Calculated properties

[r2SCAN meta-GGA] ZrRh5 (Cmmm): DOS near E_F (about ±0.2 eV) = 1.078 states/eV per atom
[HSE06 hybrid DFT] rhombohedral CuCo3VTa (R3m) (remark: doubtful: the cells may be in different spin or electronic states, so their differences needn't come from the stated change): V/N = 12.0 A^3/atom